When Al_3 cluster on TiN(111) with NH at 100% of the next-layer N sites (lowest-energy flat-lying configuration) is calculated with r2SCAN+rVV10 (remark: an idealized termination), the d_min(Al-Al) in the cluster is 2.89 angstrom, the shortest distance to a surface N atom is 1.92 angstrom, the net Bader charge of the cluster is 4.61 e, the cluster-projected net spin moment, Hirshfeld scheme is 0.1 μB and the E_adh, frozen free-cluster reference (positive = bound) is 6.73 eV.

We ran r2SCAN+rVV10 on 2-atom Al cluster on α-SiO2(101) (cristobalite) with a surface F density of 4.9 nm⁻² (lowest-energy flat-lying configuration) and found that its d_min(Al-Al) in the cluster is 2.71 angstrom, its shortest distance to a surface F atom is 3.08 angstrom, its net Bader charge of the cluster is 0.11 e, its cluster-projected net spin moment, Hirshfeld scheme is 1.8 μB and its E_adh, frozen free-cluster reference (positive = bound) is 0.31 eV.

When 5-atom Al cluster on the clean buckled-dimer Si(100)-p(2×2) surface (lowest-energy flat-lying configuration) is calculated with r2SCAN+rVV10 (remark: the flat form isn't level), the d_min(Al-Al) in the cluster is 2.73 angstrom, the shortest distance to a surface Si atom is 2.48 angstrom, the cluster-projected net spin moment, Hirshfeld scheme is 0.7 μB and the E_adh, frozen free-cluster reference (positive = bound) is 13.10 eV.

We ran r2SCAN+rVV10 on a cluster of 5 Al atoms on a 1L h-BN sheet (lowest-energy flat-lying configuration) and found that its d_min(Al-Al) in the cluster is 2.48 angstrom, its shortest distance to a surface N atom is 3.38 angstrom, its cluster-projected net spin moment, Hirshfeld scheme is 0.8 μB and its E_adh, frozen free-cluster reference (positive = bound) is 0.65 eV.

We ran r2SCAN+rVV10 on Al4/W(110) (minimum-energy piled-up or vertical arrangement) and found that its d_min(Al-Al) in the cluster is 2.52 angstrom, its shortest distance to a surface W atom is 2.55 angstrom, its cluster-projected net spin moment, Hirshfeld scheme is 0.0 μB and its E_adh, frozen free-cluster reference (positive = bound) is 10.54 eV.

We ran r2SCAN+rVV10 on the Al_n cluster (n = 4) adsorbed on a 1T-phase PtSe2 monolayer (minimum-energy piled-up or vertical arrangement) and found that its d_min(Al-Al) in the cluster is 2.67 angstrom, its shortest distance to a surface Se atom is 2.50 angstrom, its net Bader charge of the cluster is 3.77 e, its cluster-projected net spin moment, Hirshfeld scheme is 0.0 μB and its E_adh, frozen free-cluster reference (positive = bound) is 4.10 eV.

We ran r2SCAN+rVV10 on a 2-atom Al cluster on Ag(111) (lowest flat-lying form) and found that its d_min(Al-Al) in the cluster is 2.64 angstrom, its shortest distance to a surface Ag atom is 2.60 angstrom, its net Bader charge of the cluster is 1.27 e, its cluster-projected net spin moment, Hirshfeld scheme is 0.0 μB and its E_adh, frozen free-cluster reference (positive = bound) is 4.31 eV.

We ran r2SCAN+rVV10 on Al5/Cu(111) (lowest-energy flat-lying configuration) and found that its d_min(Al-Al) in the cluster is 2.65 angstrom, its shortest distance to a surface Cu atom is 2.39 angstrom, its net Bader charge of the cluster is 3.10 e, its cluster-projected net spin moment, Hirshfeld scheme is 0.0 μB and its E_adh, frozen free-cluster reference (positive = bound) is 9.85 eV.

When a 6-atom Al cluster on bare β-Mo2N(001) (lowest flat-lying form) is calculated with GGA-PBEsol, the d_min(Al-Al) in the cluster is 2.91 angstrom, the shortest distance to a surface N atom is 1.94 angstrom, the net Bader charge of the cluster is 3.63 e, the cluster-projected net spin moment, Hirshfeld scheme is 0.0 μB and the E_adh, frozen free-cluster reference (positive = bound) is 16.49 eV.

We ran r2SCAN+rVV10 on Al_3 cluster on the clean ZrN(100) surface (lowest-energy flat-lying configuration) and found that its d_min(Al-Al) in the cluster is 3.01 angstrom, its shortest distance to a surface N atom is 1.98 angstrom, its net Bader charge of the cluster is 0.40 e, its cluster-projected net spin moment, Hirshfeld scheme is 0.0 μB and its E_adh, frozen free-cluster reference (positive = bound) is 8.10 eV.

We ran r2SCAN+rVV10 on a supported Al_4 cluster on Ru(0001) with a quarter-monolayer (2×2) adlayer of hcp-site O (lowest-energy flat-lying configuration) (remark: the slab's magnetism may be an artefact) and found that its d_min(Al-Al) in the cluster is 2.65 angstrom, its shortest distance to a surface O atom is 1.83 angstrom, its cluster-projected net spin moment, Hirshfeld scheme is 0.0 μB and its E_adh, frozen free-cluster reference (positive = bound) is 11.91 eV.